DFT results

r2SCAN ΔSCF on r2SCAN+rVV10 geometries gives an O atom (in a molecule with no bond to the surface; bonded to C and Si; accepting an H bond from O; one of 4 alike) of intact adsorbed Si(OEt)4 on low-cristobalite SiO2 (101) facet terminated by single silanols at 4.9/nm² (coverage 0.61 per nm²) (remark: not checked against measurements) a ΔEB(O 1s) relative to O bound to C and Si in gaseous Si(OC₂H₅)₄ of 0.75 eV, an initial-state part of the O 1s shift (relative to O bonded to C and Si in gaseous Si(OEt)4) of 1.41 eV and a final-state (screening) part of the O 1s shift (relative to O bonded to C and Si in gaseous Si(OEt)4) of -0.66 eV.

HISS predicts that Cl on O's site in amorphous InGaZnO4 (at an O site originally bonded to Ga at 1.93 Å, Zn at 1.95 Å, Ga at 1.97 Å) (remark: a learned potential made the glass; not checked against measurements; one site in one model) has a ΔE for filling V_O with ½Cl2 (q = 0 → +1, EF = E_CBM, negative if favorable) of -2.66 eV and a ΔE for filling V_O with ½Cl2 (q = +2 → +1, EF = E_CBM, negative if favorable) of -2.04 eV.

PBEsol predicts that the Σ3 [1-10] (55-1)_1/(117)_2 asymmetric tilt boundary in a bcc W bicrystal (remark: the same calculation in r2SCAN missed its lab check) has a grain boundary energy per unit area of 1.922 J m⁻².

scalar-relativistic Hartree-Fock gives an isolated pair of neutral Xe and Ta atoms (lowest electronic state found, spin-unrestricted) (remark: unlike r2SCAN's) a twice the total spin projection (2S_z) at 1.6 Å of 5, a twice the total spin projection (2S_z) at 3 Å of 5 and a twice the total spin projection (2S_z) at 3.25 Å of 5.

DD-PBE0 gives interstitial O in amorphous In-Zn oxide (In:Zn = 2:1) (at a site where it rests at charge 0 as a peroxide ion, with O bonded to In at 2.26 Å, In at 2.31 Å, In at 2.34 Å, and O bonded to In at 2.22 Å, In at 2.33 Å, Zn at 2.47 Å, Fermi level at the conduction band minimum, against ½O2) (remark: a learned potential made the glass; not checked against measurements, and a related check on crystals missed; a single hole may be bound too weakly; one site in one model) a formation energy in charge state -1 of 0.03 eV.

r2SCAN+rVV10 predicts that the reaction [C5H7O2]* + HfCp2Cl2 → Cl* + [C5H7O2]Hf(C5H5)2Cl* (HfCp2Cl2 = dichlorobis(cyclopentadienyl)hafnium) at a full inhibitor layer of acetylacetone (enol) (bound by Hacac + OH* → C5H7O2* + H2O; 3.3 per nm²), less one molecule per cell, on amorphous HfO2 with 6.7 OH/nm² (1.19 nm² cell) (remark: not checked against measurements; one patch of a glass that a learned potential made) has a saddle-point energy relative to the isolated reactants of 0.57 eV, an activation barrier from the adsorbed state of 1.24 eV and a reaction energy with the products still adsorbed, referenced to the separated reactants of 0.01 eV.

r2SCAN+rVV10 predicts that the reaction Si-O + HF → Si-F + H-O of one molecule with one Si-O bond in amorphous Hf2Si2O5N2 (at one 1.68 Å bond picked as typical, with the attacked Si bonded to 2 O and 2 N, and the leaving O to 1 Si and 2 Hf at angles of 92° and 127° to the bond, in the product) (remark: a learned potential made the glass; other bonds change too; the attacked bond doesn't fully break) has a Si–O distance for the scissile bond (attacked to departing atom) of 1.96 Å, a distance between the attacked Si and the F of the molecule of 1.65 Å, an interatomic distance between the reacting molecule's F and the migrating H of 2.51 Å and an internuclear distance r from the migrating H to the leaving-group O of 0.99 Å.

rev-vdW-DF2 gives I/Ru(0001) adlayer system with atomic I (1.02 nm² cell) a work function at a coverage of 1.0 per nm² of 4.94 eV, an average Bader charge per adsorbate at a coverage of 1.0 nm⁻² of -0.13 e, a work function at a coverage of 2.0 per nm² of 4.67 eV, an average Bader charge per adsorbate at a coverage of 2.0 nm⁻² of -0.14 e, a work function at a coverage of 2.9 per nm² of 4.46 eV and an average Bader charge per adsorbate at a coverage of 2.9 nm⁻² of -0.16 e.

optB88-vdW//rev-vdW-DF2 gives the reaction between surface-bound AlF and H that leaves Al and HF adsorbed on a RuAl(100) surface terminated by aluminum (remark: this method puts whole depositions too far uphill) a reaction energy with each species adsorbed separately of 2.11 eV.

HSE06 predicts that Hf on Ga's site in zinc-blende GaSb [F-43m] (with the pure elements as reservoirs) (remark: an unsure finite-size correction; a hybrid suits this metal reservoir poorly; not checked against measurements) has a defect formation energy E^f for a mid-gap Fermi level of 1.61 eV, a stable charge state q at midgap EF of 1 e, a formation energy in the +1 charge state with the Fermi level at the valence band maximum of 1.17 eV, a formation energy in the 0 charge state with the Fermi level at the valence band maximum of 1.98 eV and a formation energy in the -1 charge state with the Fermi level at the valence band maximum of 2.81 eV.

B2GP-PLYP-D3(BJ)//ωB97X-D3(BJ) predicts that the gas-phase reaction e + PbH → Pb⁺ + H + 2e (remark: not checked against measurements) has an Eth (thermochemical, 0 K) of 8.81 eV.

transition-state theory on r2SCAN+rVV10 predicts that MoO2Cl2 adsorbed on a full inhibitor layer of (diethylamino)trimethylsilane (bound by SiMe3(NEt2) → C4H10N* + SiC3H9*; 1.3 per nm²), less one molecule per cell, on bare Mo(110) (1.54 nm² cell) (remark: not checked against measurements; with estimated vibrations) has an Arrhenius activation energy for molecular desorption (400 °C) of 4.74 eV, a log10 of the prefactor of molecular desorption in s⁻¹ at 400 °C of 18.2, a decadic logarithm of the molecular desorption rate constant in s⁻¹ at 250 °C of -27.5, a decadic logarithm of the molecular desorption rate constant in s⁻¹ at 400 °C of -17.3 and a decadic logarithm of the molecular desorption rate constant in s⁻¹ at 550 °C of -10.9.

HISS predicts that V_{Hf} in zircon-type hafnium(IV) silicate (net spin 1 μB at charge +1 and 0 μB at charge 0) (remark: such values missed their lab check) has an emission linewidth at 0 K for electron capture by the +1 charge state of 0.66 eV.

PBEsol + dilute-defect thermodynamics predicts that iridium monosilicide [Pnma] (0.2 at.% excess Ir) (remark: the same calculation in r2SCAN missed its lab check on diffusion in compounds; the perfect crystal would probably distort at 0 K; a lower path may exist; the crystal distorts easily, so it may depend on the cell; may not be converged with the cell's size) has an effective activation energy for diffusion via Ir vacancies along the b axis at 300 °C (formation + migration) of 5.77 eV, a total effective activation energy Qb for diffusion parallel to the b axis by the Si antisite/vacancy defect pair at 300 °C, sum of formation and migration terms of 10.18 eV and an effective activation energy for divacancy-mediated diffusion along the b axis at 300 °C (formation + migration) of 4.77 eV.

r2SCAN+rVV10 gives a gain peak (mostly the As-H stretch of AsH2 bonded to Si) in the infrared difference spectrum (after less before, reacting groups only, field normal to the surface, 20 cm-1 line width) of the step AsH3(g) → AsH2* + H* (at the two atoms of one dimer (bare Si and bare Ge)) on Si(001)-2×1 surface without adsorbates (2.4 nm² cell) (remark: the product may have lower forms) a harmonic wavenumber of 2148 cm-1.

r2SCAN+rVV10//rev-vdW-DF2 predicts that Ir(hfac)(CO)2 adsorbed on Ir(211) (hfac: hexafluoroacetylacetonate) (remark: the same calculation in rev-vdW-DF2 missed its lab check; some starts fell apart, so it may be short-lived) has a binding energy to the surface (negative if bound) of -5.01 eV and a formation energy relative to Ir(s), CH4(g), H2O(g), HF(g) and H2(g) of 10.51 eV.

r2SCAN ΔSCF on r2SCAN+rVV10 geometries gives a Cl atom (in ClH2Si; bonded to Si) of reacted SiH3Cl (split into ClH2Si (on Cu) and H (on Cu)) on pristine copper (111) substrate (coverage 1.14 per nm²) (remark: its lab check passed, but had no case like this; other products may be lower) an EB(Cl 2p3/2) (EF = 0, calibrated to one experimental line) of 198.89 eV.

DD-PBE0 + transition-state theory with r2SCAN prefactors predicts that oxygen vacancy in amorphous indium–gallium–zinc oxide (In:Ga:Zn atomic ratio 1:1:2) (162-atom sample no. 4) (remark: a learned potential made the glass; not checked against measurements; corrected for the glass's own relaxation) has a log10 of the effective defect diffusivity in cm²/s at 100 °C, Fermi level at the conduction band minimum, including trapping at charge 0 of -29.5, a log10 of the effective defect diffusivity in cm²/s at 200 °C, Fermi level at the conduction band minimum, including trapping at charge 0 of -23.5, a log10 of the effective defect diffusivity in cm²/s at 300 °C, Fermi level at the conduction band minimum, including trapping at charge 0 of -19.7 and a log10 of the effective defect diffusivity in cm²/s at 400 °C, Fermi level at the conduction band minimum, including trapping at charge 0 of -17.0.

PBE0-D3(BJ)//ωB97X-D3(BJ) predicts that the gas-phase dissociative electron attachment e⁻ + AlH2(iPr) → AlH2⁻ + iPr (remark: not checked against measurements) has an Eth (thermochemical, 0 K) of 1.83 eV.

r2SCAN+rVV10 predicts that a vacuum-separated ZrO2 (100) slab containing 8 cation planes and constructed from the tetragonal structure (space group P42/nmc) (indexed on a 3.6 × 3.6 × 5.2 Å cell, with 3 × (O replaced by NH) on each face per 37 Å² cell) (remark: not checked against measurements; it may have no barrier to the lower form; sensitive to the arrangement of H; only metastable) has an effective coordination number (ECN) in cation layer 7, counting from the face with higher E_vac of 6.6 and an effective coordination number (ECN) in cation layer 8, counting from the face with higher E_vac of 5.5.